Calculated properties

* 4H-silicon carbide (P6₃mc, #186), In(Si), 4H polytype, charge 0, spin 1/2, on the hexagonal site of Si, about C1 symmetry, nucleus: Si with 4 C at 1.85 to 1.89 Å, 1.85 Å from the atom with the most spin: r²SCAN on HSE06 geometries (remark: the isotropic part lacks core polarization) isotropic ²⁹Si hyperfine parameter A_iso 16.3 MHz, axial spin-dipolar term b of the ²⁹Si A-tensor (A∥ = a_iso + 2b) 0.31 MHz
* a free-standing (110) film of 7 cation layers cut from rock salt (Fm-3m) GaN, bare: r²SCAN+rVV10 (remark: not checked against measurements; unsure, as the film's gap is nearly or fully closed in r2SCAN+rVV10; only metastable; rough) triplet–singlet energy difference (positive when the singlet is lower) 1.4 eV
* pristine TiN(100), reaction RuO4 → RuO3* + O* at a full inhibitor layer of pyridine (bound by pyridine → C5H4N* + ½ H2; 4.5 per nm²), 1.78 nm² cell, gas at 10 Pa: transition-state theory on rev-vdW-DF2//r²SCAN+rVV10 (remark: not checked against measurements; from a constrained structure, not a true saddle; its electronic state is in doubt; other bonds change too; the adsorbed precursor is ionized, so this holds only at about one per cell; with estimated vibrations) log10 of the net rate per site in s⁻¹ at 150 °C, for this reaction in the absence of competing ones 4.3, log10 of the net rate per site in s⁻¹ at 250 °C, for this reaction in the absence of competing ones 4.3, log10 of the net rate per site in s⁻¹ at 350 °C, for this reaction in the absence of competing ones 4.2
* Si (silicon) (Fd3̄m, #227), ordered alloy with Se substituting for 1 of 16 Si atoms, neutral Si15Se cell of symmetry F-43m, in tension along [111], other stresses relaxed: PBEsol true stress in tension at 1% strain 1.10 GPa, true stress in tension at 2.5% strain 2.78 GPa, true stress in tension at 5% strain 5.85 GPa, true stress in tension at 7.5% strain 8.86 GPa, true stress in tension at 10% strain 11.5 GPa, true stress in tension at 12.5% strain 13.5 GPa
* reaction Co(Cp)* → Co(cyclo[CCHCHCHCH])* + H* on Al/Co-terminated CoAl(110): r²SCAN+rVV10//rev-vdW-DF2 (remark: the same calculation in rev-vdW-DF2 missed its lab check; the energy of spin polarization is rev-vdW-DF2's; the slab's lower magnetic state isn't used) reaction barrier measured from the adsorbed reactant 1.01 eV
* calcium–technetium neutral-atom pair in isolation, lowest electronic state found, relative to the separate atoms: scalar-relativistic PBE0 (remark: not checked against measurements) pair interaction energy at an interatomic distance of 1.2 Å 45.26 eV, pair interaction energy at an interatomic distance of 1.3 Å 28.05 eV, pair interaction energy at an interatomic distance of 1.4 Å 16.95 eV, pair interaction energy at an interatomic distance of 1.5 Å 9.907 eV, pair interaction energy at an interatomic distance of 1.6 Å 5.606 eV, pair interaction energy at an interatomic distance of 1.8 Å 1.564 eV
* the gas-phase dissociation In(OiPr)2⁻ → In(OiPr) + OiPr⁻: ωB97M-V//ωB97X-D3(BJ) (remark: not checked against measurements) 0 K dissociation energy 2.13 eV
* CO* on Co/Si-terminated CoSi(100) precovered with 9.4 SiCl/nm², 1.17 nm² cell: r²SCAN+rVV10//rev-vdW-DF2 (remark: the same calculation in rev-vdW-DF2 missed its lab check on clean surfaces; the layer rearranges into a higher form than its reference, and a lower one may exist; the slab's lower magnetic state isn't used) Ead (negative = bound) -0.26 eV, change in adsorption energy relative to the clean surface (positive = weaker binding) 2.01 eV